Computed values

CdCoO3 [P4/mmm], at 6 GPa by PBEsol => volumetric change -3.192 %
rhombohedral Al₂GaIn₄P₇ [R3m, no. 160], at p = 1 GPa by PBEsol => volumetric change -1.308 %
trigonal SnGe₂Si₅ [P3m1, no. 156], at p = 6 GPa by r2SCAN => volumetric change -6.367 %
tetragonal ZnNiLa₂Sb₄ [P4̄m2, no. 115], at p = 8 GPa by PBEsol => volumetric change -8.537 %
hexagonal Au₂Th [P6/mmm, no. 191], at p = 1.5 GPa by r2SCAN => volumetric change -1.304 %
L10 NiPt, at p = 4 GPa by PBEsol => volumetric change -1.470 %
trigonal Sn₂AgLi [P3̄m1, no. 164], at p = 2 GPa by PBE => volumetric change -5.849 %
ZnSiN2 [P-6m2], at 8 GPa by rev-vdW-DF2 => volumetric change -9.107 %